DFT results

At the DFT-HSE06 level, ordered Ca2Sn0.5Ge0.5P2 in Cm (remark: doubtful: it includes the strain energy of another functional's geometry) shows an enthalpy of mixing ΔH_mix from the Cmc21 end members Ca2GeP2 and Ca2SnP2 of 5.377 meV per atom.